Computed values

Compound & Space group & Method & Result \\
\hline
TlFePaO$_5$ & P$\bar{1}$ & r2SCAN+U & largest local spin moment inside an integration sphere 3.73 μB \\
PbSe & Cm & r2SCAN+rVV10 & energy separation ΔE to the next valence band 0.23 eV \\
AgCuF$_3$ & P2$_1$/c & r2SCAN & conduction-band effective mass 11.00 m_0 \\
Nb$_2$Mn$_3$Ni & P6$_3$/mmc & r2SCAN & elastic tensor component C$_{11}$ 239 GPa; elastic tensor component C$_{12}$ 41.0 GPa; elastic tensor component C$_{13}$ 91.2 GPa; elastic tensor component C$_{33}$ 309 GPa; elastic tensor component C$_{44}$ 91.6 GPa \\
Ca2AgPaS5 & Cmc21 & r2SCAN+rVV10 & ⟨q$_{Bader}$⟩(Ag) 0.31 e; ⟨q$_{Bader}$⟩(Ca) 1.53 e; ⟨q$_{Bader}$⟩(Pa) 2.33 e; ⟨q$_{Bader}$⟩(S) -1.14 e \\
CsNaVCl$_6$ & C2 & r2SCAN+U+rVV10 & density of states effective mass for electrons 6.0 m_0; effective density of states for electrons at T = 300 K 3.7e+20 cm^-3; spacing of the two lowest conduction bands in the spin channel of the CBM 0.02 eV; absolute energy difference between the majority- and minority-spin conduction band edges 0.80 eV; effective mass of holes 6.7 m_0; valence-band density-of-states effective mass 3.4 m_0 \\
Hf$_6$Sn$_2$B & P$\bar{6}$2m & r2SCAN & average volume per atom 19.9 A^3/atom \\
Ti4VRu3 & Pmmm & r2SCAN & g(E$_F$) 0.46 per eV per atom \\